At the HSE06 level, polar orthorhombic (Pca21) ZrO₂ with Y on 6.25% of the cation sites and Ta on 6.25% of the cation sites (fully relaxed Zr₂₈Y₂Ta₂O₆₄ supercell, one special quasi-random structure) (remark: not checked against measurements) shows a lattice constant a of 5.273 Å, a lattice constant b of 5.066 Å and a lattice constant c of 5.092 Å.
At the PBEsol level, Mg₂Rh (I4/mmm, tetragonal) shows a lattice constant a of 3.1671 Å and a lattice constant c of 10.0475 Å.
At the PBEsol level, polar orthorhombic (Pca21) HfO₂ with Al on 3.12% of the cation sites and V on 3.12% of the cation sites (fully relaxed Hf₃₀AlVO₆₄ supercell, one special quasi-random structure) (remark: not checked against measurements) shows a lattice constant a of 5.241 Å, a lattice constant b of 4.998 Å and a lattice constant c of 5.030 Å.
At the r2SCAN level, rock salt GaN with Zn on 12.5% of the cation sites and Mo on 4.17% of the cation sites (stress-free, one quasi-random Ga40Zn6Mo2N48 cell) (remark: not checked against measurements) shows a lattice constant a of 4.251 Å.
According to r2SCAN+rVV10, anatase TiO2 with 1 Sn for Ti in 8 formula units ((001) film at -2% biaxial strain, space group P-42m, the ideal anatase cell's axes a ≤ b) (remark: not checked against measurements; its symmetry isn't settled) has a lattice constant a of 3.716 Å, a lattice constant b of 3.716 Å, a lattice constant c of 9.999 Å and a volume per formula unit of 34.52 Å³.
At the LDA level, Zn and Zr co-doped wurtzite AlN (8.33% and 8.33% of cation sites, respectively) ((0001) film, in-plane biaxial strain -1%, a single quasi-random Al₄₀Zn₄Zr₄N₄₈ configuration) (remark: not checked against measurements) shows a lattice constant a of 3.115 Å and a lattice constant c of 5.012 Å.
At the HSE06 level, Mn-doped polar orthorhombic HfO₂ (Pca2₁) with Mn on 9.38% of cation sites and charge-compensating vacancies on 4.69% of O sites (fully relaxed Hf₂₉Mn₃O₆₁ supercell, one special quasi-random structure) (remark: not checked against measurements; the polar phase is strongly distorted) shows a lattice constant a of 5.194 Å, a lattice constant b of 5.058 Å and a lattice constant c of 5.082 Å.
According to LDA, Mg and Zr co-doped wurtzite AlN (16.7% and 16.7% of cation sites, respectively) ((0001) film, in-plane biaxial strain -2%, a single quasi-random Al₃₂Mg₈Zr₈N₄₈ configuration) (remark: not checked against measurements) has a lattice constant a of 3.162 Å and a lattice constant c of 5.093 Å.
According to LDA, a (111) superlattice of rock-salt MgO and BeO (2 and 1 cation planes in turn, stress-free, space group Pc, pseudocubic axes a ≤ b ≤ c) (remark: not checked against measurements; the rock-salt cell is probably only metastable; the rock-salt cell is far from its ideal form; functionals give different space groups) has a lattice constant a of 4.142 Å, a lattice constant b of 4.142 Å, a lattice constant c of 4.161 Å, a volume per formula unit of 17.83 Å³ and a largest deviation of a cell angle from 90° of 2.5 degrees.
At the PBEsol level, GaN with 16.7% cation-site Gd doping in the layered-hexagonal (h-BN-type) phase, layers held planar (fully relaxed Ga₄₀Gd₈N₄₈ supercell, one special quasi-random structure) (remark: not checked against measurements) shows a lattice constant a of 3.431 Å and a lattice constant c of 4.780 Å.
According to HSE06, Mg and Hf co-doped wurtzite AlN (12.5% and 12.5% of cation sites, respectively) (fully relaxed Al₃₆Mg₆Hf₆N₄₈ supercell, one special quasi-random structure) (remark: not checked against measurements) has a lattice constant a of 3.212 Å and a lattice constant c of 4.994 Å.
At the PBEsol level, rock-salt GaN co-doped with 25 at.% Zn and 25 at.% Zr (cation basis) (fully relaxed Ga₂₄Zn₁₂Zr₁₂N₄₈ supercell, one special quasi-random structure) (remark: not checked against measurements) shows a lattice constant a of 4.363 Å.
According to r2SCAN+rVV10, ZrO₂ (Pca2₁) doped with Ge at 6.25% of the cation sublattice (fully relaxed Zr₃₀Ge₂O₆₄ supercell, one special quasi-random structure) (remark: not checked against measurements) has a lattice constant a of 5.296 Å, a lattice constant b of 5.042 Å and a lattice constant c of 5.069 Å.
At the PBEsol level, polar orthorhombic (Pca21) ZrO2 with Gd on 12.5% of the cation sites and F on 6.25% of the anion sites (stress-free, one quasi-random Zr28Gd4O60F4 cell) (remark: not checked against measurements) shows a lattice constant a of 5.293 Å, a lattice constant b of 5.100 Å and a lattice constant c of 5.137 Å.
At the r2SCAN+rVV10 level, wurtzite GaN with Mg on 2.08% of the cation sites and O on 2.08% of the anion sites (stress-free, one quasi-random Ga47MgN47O cell) (remark: not checked against measurements) shows a lattice constant a of 3.180 Å and a lattice constant c of 5.176 Å.
According to LDA, the perovskite compound CaTiO₃ (pseudomorphic (001) layer, equibiaxial strain +1%, crystal symmetry P21, pseudocubic axis convention a ≤ b) (remark: not checked against measurements; its symmetry isn't settled) has a lattice constant a of 3.805 Å, a lattice constant b of 3.805 Å, a lattice constant c of 3.746 Å, a volume per formula unit of 54.22 Å³, a mean bond angle at the anions that join octahedra of 153.4 degrees and a largest deviation of a cell angle from 90° of 1.2 degrees.
According to r2SCAN+rVV10, perovskite SrHfO₃ with 2 Y substituting for Hf and 1 O vacancy per 8 formula units (most stable configuration found, stress-free, Pm symmetry, pseudocubic setting (a ≤ b ≤ c)) (remark: not checked against measurements) has a lattice constant a of 4.086 Å, a lattice constant b of 4.122 Å, a lattice constant c of 4.131 Å, a volume per formula unit of 69.57 Å³, a mean bond angle at the anions that join octahedra of 155.3 degrees and a largest deviation of a cell angle from 90° of 0.5 degrees.
According to HSE06, wurtzite AlN with Li on 12.5% of the cation sites and Si on 25% of the cation sites (stress-free, one quasi-random Al30Si12Li6N48 cell) (remark: not checked against measurements) has a lattice constant a of 3.073 Å and a lattice constant c of 4.920 Å.
According to r2SCAN+rVV10, the perovskite compound BaTiO₃ ((111) film clamped to the lattice of SrRuO3, space group R3m, pseudocubic axes a ≤ b ≤ c) (remark: not checked against measurements) has a lattice constant a of 3.957 Å, a lattice constant b of 3.957 Å, a lattice constant c of 3.957 Å, a volume per formula unit of 61.89 Å³, a mean bond angle at the anions that join octahedra of 173.7 degrees and a largest deviation of a cell angle from 90° of 1.4 degrees.
At the r2SCAN level, wurtzite AlN with Mg on 25% of the cation sites and Mo on 8.33% of the cation sites (stress-free, one quasi-random Al32Mg12Mo4N48 cell) (remark: not checked against measurements) shows a lattice constant a of 3.208 Å and a lattice constant c of 5.048 Å.
At the r2SCAN level, rock salt AlN with Mg on 25% of the cation sites and Ti on 25% of the cation sites (stress-free, one quasi-random Al24Mg12Ti12N48 cell) (remark: not checked against measurements) shows a lattice constant a of 4.164 Å.
According to LDA, rutile TiO₂ (P42/mnm phase in a (001) film, misfit strain um = -2%, referred to ideal rutile axes a ≤ b) (remark: not checked against measurements) has a lattice constant a of 4.460 Å, a lattice constant b of 4.460 Å, a lattice constant c of 2.961 Å and a volume per formula unit of 29.46 Å³.
At the r2SCAN+rVV10 level, defective WZ AlN ([V_cation] = 4.17% of cation sites, [V_N] = 4.17% of N sites, mutually compensating) (fully relaxed Al₄₆N₄₆ supercell) shows a lattice constant a of 3.123 Å and a lattice constant c of 4.979 Å.
At the r2SCAN level, Ga-doped polar orthorhombic ZrO₂ (Pca2₁) with Ga on 12.5% of cation sites and charge-compensating vacancies on 3.12% of O sites (fully relaxed Zr₂₈Ga₄O₆₂ supercell, one special quasi-random structure) (remark: not checked against measurements; the polar phase is strongly distorted) shows a lattice constant a of 5.283 Å, a lattice constant b of 5.054 Å and a lattice constant c of 5.090 Å.